Computed values

We ran r2SCAN with HSE06 band edges on a Mg substitutional on Y in yttrium aluminum monoclinic [P2$_{1}$/c, No. 14] (4e (0.34, 0.13, 0.94)) (remark: further charges may be stable) and found that its FWHM at room temperature of the luminescence from electron capture by a centre of charge 0 is 0.73 eV. We ran r2SCAN+rVV10 with HSE06 band edges on a Nb substitutional on Hf in Hf$_{2}$TiS$_{6}$ [C2/m, No. 12] and found that its emission bandwidth at room temperature for hole capture by a center of charge 0 is 0.33 eV.